Calculations on a Sb-for-Se substitution (SbSe) in orthorhombic Cd₃Se₂Te in Cmc2₁, orthorhombic (on 1 of 12 sublattice sites) with r2SCAN meta-GGA yield a net μ_spin per cell of 1 Bohr magnetons and a maximum site-projected spin moment of 0.193 Bohr magnetons.